r2SCAN+rVV10 gives tetragonal Re3Te2Cl5 (I-4, tetragonal) a formation energy of -0.63 eV atom⁻¹.